Computed values

Li₃CuO₃ (P4₂/mnm) | DFT-r2SCAN | average volume per atom: 9.8 Å^3/atom
SrCrTeO6 (P312) | DFT-r2SCAN | average volume per atom: 13.6 Å^3/atom